Computed values

With HSE06, we obtain for a Si vacancy with added 2 H near the interface of pseudomorphic Si0.75Ge0.25 on Si(001) (distance from interface 1 into the Si0.75Ge0.25: 3.4 Å) (remark: one site in one model; shallow levels aren't counted) a preferred charge state in the p-type limit (Fermi level at the Si0.75Ge0.25 VBM) of 0.00 e and a lowest-energy charge state with the Fermi level at the Si0.75Ge0.25 CBM of -1 e. Calculations on interstitial H near the interface of SiO2 on Si0.75Ge0.25(110) strained to Si (4.3 Å into the amorphous SiO2 from interface 1, bonded to 1 Si at charge +1, bonded to 1 Si at charge -1) with TASK (remark: one site in one model; shallow levels aren't counted; its rebonding leaves an atom further out short of a bond) yield a preferred charge state in the p-type limit (Fermi level at the Si0.75Ge0.25 VBM) of 1 e and a lowest-energy charge state with the Fermi level at the Si0.75Ge0.25 CBM of -1 e.